Computed values

fluorite-type Ga2Pt (No. 225) by DFT (PBE) => density ρ 10.24 g/cm^3, cohesive energy 4.17 eV/atom, density of states at the Fermi level 0.42 per eV per atom
AsF4Li7 (No. 123) by hybrid DFT (HSE06) => calculated band gap 2.6 eV
Bi2O5V (No. 36) by DFT (r2SCAN) => formation energy -1.8 eV/atom
BiLaOSe2 (No. 166) by r2SCAN with spin-orbit coupling => spin splitting at the top of the valence band with the r2SCAN meta-GGA 0.000 meV, valence-band-edge Rashba constant calculated with r²SCAN 0.00 eV Å, conduction-band-edge spin splitting calculated with r²SCAN 0.000 meV, α_R (CBM, r2SCAN) 0.00 eV Å, valence-band-edge valley splitting calculated with r²SCAN 0.000 meV
Th2Ru5B4 (Fmmm) by DFT (r2SCAN) => mean atomic volume 14 Å3/atom
rock-salt SSn (No. 225) by DFT (PBE) => density ρ 5.01 g/cm^3, decomposition energy (negative if stable) 44 meV/atom, cohesive energy 3.53 eV/atom, density of states at the Fermi level 0.01 per eV per atom; vs experimental value: SSn (Pnma): density 5.27 g/cm³, cohesive energy 682 kJ/mol (heats of formation)
Br6Ca2La (No. 11) by r2SCAN+rVV10 => calculated band gap 0.5 eV
CsAu3O4 (C2/m) by DFT (r2SCAN) => magnetic moment per atom 0.0 μB per atom
KLu2SbTe2 (No. 164) by DFT (r2SCAN) => calculated band gap 0.5 eV
Be3KLi2P3 (No. 194), compare: mixture by DFT (PBEsol) => volume calculated with the PBEsol functional 15.58 Å3/atom, PBEsol formation energy -0.509 eV/atom
Hf3Li2O7 (No. 2) by hybrid DFT (HSE06) => calculated direct band gap 6.33 eV, calculated band-gap energy (incl. SOC) 6.30 eV, density ρ 7.13 g/cm^3, decomposition energy (negative if stable) 75 meV/atom
Fe3MoO12Sr4 (No. 123) by r2SCAN+U => maximum magnetic moment on an individual atom 3.98 Bohr magnetons, μ_0M_s 0.19 T, energy of the lowest non-ferromagnetic order relative to the ferromagnetic state -43 meV per magnetic atom